Computed values

1. gas-phase reaction GaMe2(SiH3) → GaMe(SiH3) + Me: a collision-limit estimate on PBE0-D3(BJ) (remark: not checked against measurements) upper limit of log10 k∞ (k∞ in s⁻¹) at 200 °C -15.0, upper limit of log10 k∞ (k∞ in s⁻¹) at 300 °C -9.3, upper limit of log10 k∞ (k∞ in s⁻¹) at 400 °C -5.3
2. Al2NiSc (space group Cmcm), Fuchs–Sondheimer p = 0, no grain-boundary scattering, averaged over orientations: r2SCAN + a Boltzmann size-effect model (remark: not checked against measurements; its bulk resistivity comes from a calculation that missed its lab check) 295 K resistivity of a square nanowire, 5 nm × 5 nm cross-section 56.3 μΩ-cm, 295 K resistivity of a square nanowire, 10 nm × 10 nm cross-section 37.4 μΩ-cm, 295 K resistivity of a square nanowire, 20 nm × 20 nm cross-section 27.8 μΩ-cm, 295 K resistivity of a square nanowire, 50 nm × 50 nm cross-section 22.3 μΩ-cm
3. monoclinic HfO2 (space group P21/c), interstitial Mo, charge +2, spin 1, about Ci symmetry, nucleus: Mo with 6 O at 2.05 to 2.37 Å and 2 Hf at 2.56 Å, part of the defect and with the most spin: r2SCAN on HSE06 geometries (remark: not checked against measurements; the ground state is unsure) quadrupole coupling constant e²qQ/h of ⁹⁵Mo -12.3 MHz
4. β-Si3N4(0001) with 6.0 F and 6.0 NH per nm², etch step (*N)2(*NH)SiF + CH3F(g) → (*N)2SiF2 + *NH(CH3) (CH3F breaking the Si-N back bond (to *NH)), 1.50 nm² cell: r2SCAN+rVV10 shift in the cell's outward dipole moment in the adsorbed-product state, referenced to the surface before the step 0.05 e Å
5. Pt5ZnAs (space group P4/mmm), after r2SCAN structural relaxation: HSE06 + Boltzmann transport with a constant mean free path (remark: the same calculation in r2SCAN missed its lab check) weak-field ordinary Hall coefficient at 295 K with the magnetic field along the a axis 5.80 ×10⁻¹⁰ m³/C, low-field ordinary RH (295 K, H ∥ c) 2.53 ×10⁻¹⁰ m³/C, ordinary RH at 295 K (low-field limit, directional average, negative if electron-like) 4.71 ×10⁻¹⁰ m³/C
6. step from cyclo[CH(O)CHCHCHCH]* and O* (initial state) to cyclo[CCHCH(O)CHCH]* and OH* (final state) on the Mo(321) facet: optB88-vdW//rev-vdW-DF2 (remark: the same calculation in rev-vdW-DF2 missed its lab check) reaction barrier referenced to the separately adsorbed reactants 1.51 eV
7. tetragonal (P42/nmc) ZrO2 with Al on 12.5% of the cation sites and compensating vacancies on 3.12% of the O sites, with the dopants filling adjacent cation planes in turn, normal to the polar phase's a axis, supercell of Zr28Al4O62, σij = 0 for all components: DFT (PBEsol) (remark: not checked against measurements) ⟨ε∞⟩ 5.23
8. aqueous Si(NH2)3-NHCH3 + HF reaction (Si–N cleavage, SiCN cluster model), associative pathway, 3 additional explicit waters, etchant concentration 1 mol/L: ωB97M-V/SMD//B3LYP-D4 (remark: this method missed its lab check; the change with temperature is unreliable; ωB97M-V's Si-N barriers are far below those from measured etch rates) Gibbs free energy barrier at 80 °C (largest rise from the reactants or any preceding minimum) 22.6 kJ/mol, log10 k (Eyring, per bond, k in s⁻¹, 80 °C, 1 M etchant) 9.5
9. short-circuited metal-ferroelectric-metal capacitor of P4mm BaTiO3(001) with SrO-terminated SrRuO3(001) as the metal, 13 cation layers, TiO2-terminated, cubic perovskite SrRuO3 strained to match the film, abrupt interfaces, single domain: TASK on r2SCAN+rVV10 geometries (remark: not checked against measurements) electric field in the film perpendicular to the interfaces (positive in the polarisation direction) -2.5 MV/cm
10. amorphous Ga-Zn-O with Ga:Zn = 2:1, O atom (of a hydroxyl; neighbours Ga at 1.90 Å (which has 4 O), Zn at 1.99 Å (4 O), Zn at 2.19 Å (4 O); H at 1.005 Å; 1.01 Å from the defect) at interstitial H (charge -1; as a hydroxyl; nearest metals Ga at 2.4 Å, Zn at 2.4 Å, Ga at 2.7 Å, Ga at 2.9 Å and Ga at 2.9 Å): HSE06 ΔSCF on r2SCAN geometries (remark: a learned potential made the glass; metals trap two of the electrons, and in HSE06 such forms are almost never as stable as charge +1; includes a lasting rearrangement of the glass; without the cell's charged background, about 0.2 eV higher per unit of positive charge) O 1s chemical shift in binding energy, referenced to the average of all O sites in the defect-free film 1.56 eV
11. Σ57(558)[1-10] STGB in bcc Nb: RPBE (remark: not checked against measurements; may depend on the cell's size) work of separation, W_sep 3.67 J/m^2
12. H-covered Si(001)-2×1, strained by +3.0% in its plane, reaction C (second layer) + Si (top layer) → C (top layer) + Si (second layer) (direct exchange between the top two layers; the two bonded atoms swap places directly, with no adatom or vacancy to help), 2.51 nm² cell: transition-state theory on rev-vdW-DF2//r2SCAN+rVV10 (remark: not checked against measurements; a spin crossing wasn't calculated; a structure isn't fully relaxed; its electronic state is in doubt) log k (base 10, s⁻¹), 400 °C -5.9, log k (base 10, s⁻¹), 600 °C -1.5, log k (base 10, s⁻¹), 800 °C 1.3, log k (base 10, s⁻¹), 1000 °C 3.3
13. TaN (space group P-6m2), WC-type structure, in shear on (11-22) along [11-2-3], other stresses relaxed: DFT (PBEsol) (remark: the same calculation in r2SCAN missed its lab check) ideal shear strength τ_max (first peak of true stress vs. strain) 50.6 GPa
14. C6H6 adsorbed on Si-terminated tetragonal MoSi2(112): RPBE//rev-vdW-DF2 (remark: the same calculation in rev-vdW-DF2 missed its lab check) chemisorption or physisorption energy (negative if bound) 0.23 eV, ΔE_form (ref. CH4(g) and H2(g)) 7.23 eV
15. Nb7Ru6B8 (space group P6/m), after r2SCAN structural relaxation: LAK + Boltzmann transport with a constant relaxation time (remark: the same calculation in r2SCAN missed its lab check on Hall coefficients for a constant mean free path; a component's sign depends on the scattering that is assumed; so anisotropic that a polycrystal's value can lie far from the mean) weak-field ordinary Hall coefficient at 295 K with the magnetic field along the a axis -1.78 ×10⁻¹⁰ m³/C, low-field ordinary RH (295 K, H ∥ c) -39.2 ×10⁻¹⁰ m³/C, ordinary RH at 295 K (low-field limit, directional average, negative if electron-like) -14.3 ×10⁻¹⁰ m³/C
16. GaAs (gallium(III) arsenide) (space group F-43m), substitutional C on the As site at a perfect screw dislocation, Burgers vector 1/2⟨110⟩, line along ⟨110⟩, core structure: glide set, reconstructed with a double period, one defect per 16.0 Å of line: HSE06 on r2SCAN geometries (remark: the same calculation in r2SCAN missed its lab check in Si) defect–dislocation binding energy at EF = EV + 0.17 eV, positive for attraction 0.68 eV, defect–dislocation binding energy at EF = EV + 1.16 eV, positive for attraction 0.26 eV
17. gas-phase ion-pair formation e⁻ + Si(NMe2)3(OH) → Si(NMe2)2(OH)⁺ + NMe2⁻ + e⁻: PBE0-D3(BJ)//ωB97X-D3(BJ) (remark: not checked against measurements) 0 K thermochemical limit for the reaction 9.13 eV
18. cubic rock salt Al0.67Sc0.33N:O (O on 12.5% of anion sites) with compensating cation vacancies on 4.17% of cation sites, zero stress, one Al30Sc16N42O6 special quasirandom structure (SQS): r2SCAN+rVV10 (remark: this method missed its lab check) total energy relative to the wurtzite structure 83.9 meV per formula unit
19. HfBr adsorbed on Si-terminated HfSi(210) (axes b < c < a): optB88-vdW//rev-vdW-DF2 (remark: the same calculation in rev-vdW-DF2 missed its lab check) E_f [reference phases: Hf(s), HBr(g), H2(g)] -1.38 eV
20. rocksalt-structured Al0.83Sc0.17N with substitutional Gd at a cation fraction of 2.08%, zero stress, one Al39Sc8GdN48 special quasirandom structure (SQS): DFT-LDA (remark: the same calculation in r2SCAN+rVV10 missed its lab check) total energy relative to the wurtzite structure 131.5 meV per formula unit
21. bare AlN(10-10), Cl atom (in BCl2; bonded to B, and to Al of the surface) of reacted BCl3 (split into BCl2 (on Al and N) and Cl (on Al)), coverage 1.08 per nm²: r2SCAN on r2SCAN+rVV10 geometries (remark: other products may be lower) atoms-in-molecules (AIM) charge on Cl in the ground state -0.73 e, q_Bader(Cl) with the core hole (hole charge included) -0.01 e, ΔN_Bader of the adsorbate (core-hole state minus ground state, overestimates charge transfer) 0.23
22. single gas-phase pair of neutral Fe and Ge atoms, lowest electronic state obtained, classical binary collision, repulsive part of the potential only, energy in the centre-of-mass frame: scalar-relativistic ωB97M-V (remark: not checked against measurements) σm at 100 eV 3.61 Å², σm at 300 eV 2.25 Å², σm at 1000 eV 1.17 Å², σm at 3000 eV 0.594 Å²
23. amorphous organosilicate dielectric (SiCOH) with a CH2 bridge fraction of 0.25 (model composition Si32C16O48H32), reaction Si-C + HF → Si-F + H-C of one molecule with one Si-C bond, one typical bond, r = 1.86 Å, θ(Si–C–X) = 108°/110°/118°, nearest neighbors of attacked Si: 2 O and 2 C, of leaving C: 2 H and 2 Si: PBE0-D3(BJ) on r2SCAN+rVV10 geometries (remark: barely checked against measurements; the glass is a bond-switching model; probably about 0.2 eV too low, to judge by coupled cluster on molecules) reaction barrier measured from the free molecule and the empty glass 1.67 eV, ETS − E(lowest state of the molecule beside the bond) 2.14 eV
24. clean TiN(100), reaction PhNMe2 → C8H10N* + H* (by C-H scission, on the surface's metal atoms; PhNMe2 = N,N-dimethylaniline), slab cell with a surface area of 1.16 nm²: r2SCAN+rVV10 (remark: this method missed its lab check on barriers) ΔE‡ (from the adsorbed state) 1.63 eV, transition-state level, with the zero of energy at the separated reactants 0.19 eV